Simulation summary

Task: estimate the r²SCAN result for hexagonal CaIr6Si4 (calcium iridium silicide) in P-6m2.
Answer: density 13.45 g/cm3, formation energy ΔEcp relative to the most competing phases 6 meV/atom, atomisation energy per atom 6.59 eV atom⁻¹ and electronic density of states at the Fermi level N(EF) 0.28 per eV per atom

Q: What does optB86b-vdW give for tetragonal GaPSe4 in P-42c?
A: The density is 4.19 g/cm3 and the formation energy ΔEcp relative to the most competing phases is 18 meV/atom.